Calculations on Ag_{Zr} in monoclinic ZrO₂ (P2₁/c) (charge 0, spin 1/2, about C1 symmetry, nucleus: Zr with 7 O at 2.06 to 2.25 Å, 4.76 Å from the atom with the most spin) with DD-PBE0 on HSE06 geometries (remark: a lower, rearranged state exists; the isotropic part is numerically unsure by about 3 MHz; the isotropic part lacks core polarization) yield an isotropic hyperfine parameter a for zirconium-91 of -3.49 MHz.
Calculations on Sb_{Hf} in ordered Hf₀.₅Zr₀.₅O₂ (Pc) (spin state with total moment 1 μB for defect charge -2 and 0 μB for defect charge -3, metastable form of the defect at charge -3) with HISS (remark: one charge is never the lowest (negative U); the same atoms are lower as another defect; the host also self-traps holes; such values missed their lab check) yield a PL band width W(0 K) for hole capture by the -3 state of 0.44 eV.
Calculations on the Ti_{Hf}-Liᵢ complex in monoclinic HfO₂ (overall spin moment 1 μB when the defect charge is 0, 2 μB when it is -1) with DD-r²SCAN yield an E(0/-1) - E_VBM of 5.26 eV and an E_CBM - E(0/-1) of 1.32 eV.
With r²SCAN, we obtain for H interstitial in an amorphous Sn-Zn mixed oxide (Sn:Zn = 1:1 by moles of metal) (q = 0, H–Zn = 1.89 Å, H–Sn = 1.96 Å, nearest O at 2.34 Å from H) (remark: a learned potential made the glass) a Bader charge of H of -0.18 e.